First-principles data

diamond cubic silicon (Fd-3m), Al–Cr complex (Al<sub>Si</sub>–Cr<sub>i</sub>), charge 0, C3v symmetry
functional: r2SCAN
minimum Al-Si bond distance at the defect in the 64-site cell with one k-point: 2.351 angstrom
net μ<sub>spin</sub>: 5 μ_B